DFT results

Calculations on Ag3TiF7 (R3m) (+2% uniaxial strain along [11-20], other dimensions held) with DFT (PBEsol) yield a lowest optical phonon at the zone centre (negative if imaginary) of 36.35 cm⁻¹, a mean electronic relative permittivity of 3.911 and a long-wavelength refractive index (mean over directions) of 1.978.
With DFT (PBEsol), we obtain for Cs2FCl (R-3m) a mean electron effective mass of 0.40 m_e.
Calculations on K<sub>2</sub>SCl<sub>6</sub> (C2/m) with r²SCAN+rVV10 (remark: doubtful: it includes the strain energy of another functional's geometry) yield a formation energy of -1.24 eV/atom.
With DFT (PBEsol), we obtain for CrAu5 (Cmmm) a transverse speed of sound in a polycrystal of 1.468 km/s and an elastic Debye temperature of 193.8 K.
With DFT (LDA), we obtain for CrIr<sub>3</sub> (P2/m) (remark: not the ground state) a density of states within about 0.4 eV of the Fermi level of 1.076 states/eV per atom and a largest spin moment on one atom of 0.850 μB.
With RS-DDH, we obtain for RbAuF<sub>6</sub> (R-3) a theoretical smallest direct gap of 6.724 eV.
Calculations on Ca4PCl5 (C2/m) with DFT (LDA) (remark: doubtful) yield a hole mass (harmonic mean over directions) of 0.698 m_e.
Calculations on ZrTiBr<sub>8</sub> (P2) with DFT (LDA) yield a theoretical band gap of 1.89 eV.